First-principles data

C₂PrRh₃ (P6/mmm) / PET-OMat-S (machine-learned potential) / frequency of the lowest Γ-point optical mode (negative values denote imaginary frequencies): -61.31 cm⁻¹
Cu2O (Pn-3m), +1.6% biaxial strain in the (001) plane / PBEsol / mass per unit volume: 6.180 g/cm3 / average nearest-neighbor distance ⟨d$_{NN}$⟩: 1.842 Å / shortest bond length from Cu to its first coordination sphere: 1.842 Å / longest Cu bond length in the first coordination shell: 1.842 Å / relative change in the (001) interplanar spacing: -2.872 % [lab value: unstrained Cu2O (cuprite, Pn-3m): density = 6.14 g/cm³ (298 K, specific gravity)]
hexagonal aluminum antimonide AlSb (P6$_{3}$/mmc, hexagonal) / rSCAN / calculated band gap: 0.00 eV [lab value: AlSb (phase not stated): band gap = 1.6 eV (indirect, approximate absorption edge, optical absorption)]
orthorhombic lead bismuth tantalum oxide Pb$_{2}$BiTaO$_{6}$ (Amm2, orthorhombic) / MACE-MPA-0 (machine-learned potential) / average volume per atom: 17.6 A^3/atom
SrAg4PbO4 (C2) / vdW-DF-cx (remark: doubtful: it includes the strain energy of another functional's geometry) / enthalpy of formation: -0.91 eV atom⁻¹
NiAs-type CrAs / PBE / net magnetization: 1.16 μB/atom [lab value: CrAs (zincblende, F-43m): saturation moment per atom = 1.5 μB (film, 300 K, epitaxial on GaAs(001), field in plane, SQUID magnetometry)]
tetragonal ordered Hf$_{0.8}$Zr$_{0.2}$N (I4/m, tetragonal) / PBEsol / average DOS within approximately ±0.2 eV of the Fermi level: 0.303 states/eV per atom
orthorhombic HfSi$_{2}$O$_{6}$ (C222, orthorhombic), uniaxial strain ∥ [010]: -1% / PBE / m$_{e}$*: 0.57 m0
orthorhombic BaSrHfTiO$_{6}$ (Pmmm, orthorhombic) / PBEsol (remark: doubtful: it includes the strain energy of another functional's geometry) / enthalpy of formation: -3.28 eV atom⁻¹
CoNi3Si4 (Pm), +1.5% biaxial strain in the (010) plane / PET-OMAD-S (machine-learned potential) / average volume per atom: 11.8 A^3/atom
2H-SiC (P63mc), started as wurtzite / PET-OMat-S (machine-learned potential) / energy relative to the P3m1 phase: 5.93 meV per atom
In2GaSb3 (Cc), -0.5% biaxial strain in the (010) plane / r2SCAN / longest Sb bond length in the first coordination shell: 2.840 Å / relative change in the (010) interplanar spacing: 0.334 %